Within OFR2, FePdS2 (space group P-6m2, #187) (-2% axial strain in the [0001] direction) is found to have a D(E) averaged from about 0.2 eV below to about 0.2 eV above EF of 0.779 states/eV per atom, a mean Fermi speed of 2.610 10⁵ m/s, a spin polarization P close to the Fermi level of -24.88 % and a maximum local spin moment of 0.963 μ_B.
Within PBEsol, CaGeSeO6 (space group P312) (remark: doubtful) is found to have a hole effective mass (harmonic mean over directions) of 5.450 mₑ.
Within PBEsol, Cs2Sb2TeSe3 (space group P1, #1) is found to have an average electron effective mass of 0.57 mₑ.
Within PBEsol+DMFT, Co3AgAl3 (space group I4mm, #107) is found to have a highest long-lived on-site d-electron moment in the paramagnetic (PM) phase of 1.329 μ_B, a highest instantaneous on-site magnetic moment of the d electrons of 1.780 μ_B and a quasiparticle mass renormalization of 2.624.
W4Ru2CoCu (space group Amm2) (-2% uniaxial strain along [001]) was studied in r2SCAN, where its volume per atom equals 14.0 Å^3/atom.
Au5Zn4Pb (space group P4/mmm, #123) was studied in vdW-DF3-opt2 (remark: doubtful: it includes the strain energy of another functional's geometry), where its E_f equals -0.15 eV atom⁻¹.
WRh2Al (space group P4/mmm, #123) was studied in HSE06 (remark: without LO-TO splitting), where its highest phonon wavenumber at q = 0 (without LO–TO splitting) equals 355 cm^-1.
Within TASK, C6H6S6 (space group P21/c, #14) (at p = 6 GPa) (remark: doubtful) is found to have a hole effective mass (harmonic mean over directions) of 1.839 mₑ.